{"compound": "quartz-type GeO2", "system": "oxygen divacancy (Vac_O–Vac_O), charge +1, spin 1/2, about C1 symmetry, nucleus: Ge with 3 O at 1.76 to 1.77 Å and 1 Ge at 2.56 Å, 2.56 Å from the atom with the most spin", "method": "PBEsol on HSE06 geometries", "remark": "this charge is never the stable one", "nuclear quadrupole coupling constant C_Q of ⁷³Ge [MHz]": 20.8, "spin density integrated over the atom's Voronoi cell [electrons]": 0.174}